{"compound": "hexagonal CrNbS₄", "space_group": "P6̄m2, no. 187", "method": "rVV10", "remark": "doubtful", "bulk modulus [GPa]": 53}
{"compound": "NdFeSi", "space_group": "P4/nmm", "system": "-1.5% biaxial strain in the (001) plane", "method": "MACE-MPA-0 (machine-learned potential)", "ΔE vs. the undeformed cell [meV per atom]": 3.990, "average in-plane stress (tensile positive) [GPa]": -2.208}
{"compound": "rhombohedral InAlO₃", "space_group": "R3̄, no. 148", "method": "HSE06@PBE", "calculated minimum direct energy gap [eV]": 4.479}
{"compound": "Mo3ReS6Se2", "space_group": "P3m1", "system": "+4.5% biaxial strain in the (0001) plane, other dimensions held", "method": "PBE+D3(BJ)", "remark": "doubtful", "N(E) within ~0.4 eV of EF [states/eV per atom]": 0.290}
{"compound": "trigonal Fe₈PtNi₃", "space_group": "P3̄m1, no. 164", "system": "-0.75% [0001] uniaxial strain", "method": "PBEsol", "cell volume per atom [Å3/atom]": 11.6}
{"compound": "monoclinic Na₂Mn₂Nb₄O₁₃", "space_group": "C2/m, no. 12", "method": "PBE+U", "magnetization M [μB/atom]": 0.00}
{"compound": "orthorhombic InGaAl₂N₄", "space_group": "Ama2, no. 40", "method": "PBEsol+D3(BJ)", "remark": "doubtful: it includes the strain energy of another functional's geometry", "energy relative to the I4̄ ordering [meV per atom]": 2.669}
{"compound": "monoclinic AuZnGaAs₂", "space_group": "P2/m, no. 10", "system": "at the lattice parameters of AgZnGaAs₂", "method": "PBE", "calculated energy band gap [eV]": 0.00}
{"compound": "2H-WSe₂", "space_group": "P6₃/mmc, no. 194", "method": "LDA", "calculated energy band gap [eV]": 0.93, "measured": "band gap = 1.21 eV (indirect, bulk)"}
{"compound": "Cd2PI", "space_group": "P3m1", "method": "PBEsol", "remark": "without LO-TO splitting", "top zone-centre optical mode [cm-1]": 300}
{"compound": "hexagonal Mo₃HfS₈", "space_group": "P6̄m2, no. 187", "method": "LDA", "N(E) within ~0.4 eV of EF [states/eV per atom]": 0.117}
{"compound": "ScInN2", "space_group": "R-3m", "method": "r2SCAN", "remark": "doubtful: it includes the strain energy of another functional's geometry", "energy relative to the P3m1 ordering [meV per atom]": 9.345}